Simulation summary

LiTl(100)/YPt2(100) interface
functional: r2SCAN+rVV10
work of separation: 2.14 J/m²
shortest distance across: 2.51 Å
contact potential: -1.04 eV

SrTiO3(110)/InSb(110) junction
functional: r2SCAN+rVV10 with HSE06 band edges
valence offset (film less substrate): -2.45 eV
conduction offset (film less substrate): 0.79 eV

V2MoO8(010)/La2O2S(0001) junction
functional: r2SCAN+rVV10 with HSE06 band edges
valence offset (film less substrate): -0.85 eV
conduction offset (film less substrate): -2.99 eV

Nb(110) on top of Si-terminated CoSi(111)
functional: r2SCAN+rVV10
spacing: 1.63 Å

ScRh3(111)/SrMg2Bi2(0001) interface
functional: r2SCAN+rVV10
remark: this method failed a lab check: work of separation
work of separation: 1.95 J/m²

Mo(110) on top of KCl(110)
functional: r2SCAN+rVV10
spacing: 2.50 Å

Rb2PbCl6(110)/GaSb(110) junction
functional: r2SCAN+rVV10 with HSE06 band edges
valence offset (film less substrate): -2.55 eV
conduction offset (film less substrate): -0.88 eV

InBi(102)/Nb2O5(100) interface
functional: r2SCAN+rVV10
remark: this method failed a lab check: work of separation
work of separation: 0.37 J/m²

LiPd(10-11)/MgI2(0001) interface
functional: r2SCAN+rVV10
shortest distance across: 2.85 Å
interface dipole: 0.73 eV

InAs/Al0.875Ga0.125As0.0625Sb0.9375 heterojunction on GaSb(001)
functional: HSE06 with spin–orbit coupling
electron barrier from the first layer into the second: 1.391 eV
hole barrier from the first layer into the second: -0.210 eV
theoretical first layer's gap: 0.263 eV
theoretical second layer's gap: 1.443 eV

Ca3Cd in contact with amorphous Al2O3
functional: r2SCAN meta-GGA
remark: a learned potential made the glass
work function of the parted electrode: 2.799 eV

I4/mmm Ca2ZnN2(001) on I-42d MgGeP2(001)
functional: r2SCAN+rVV10
work of separation: 1.28 J/m²
shortest distance across: 1.71 Å
interface dipole: -2.98 eV